Computed values

Compound; Symmetry; Functional; v_F (rms) [10⁵ m/s]
Ta4NiSi; P4/mcc; DFT-r2SCAN; 2.32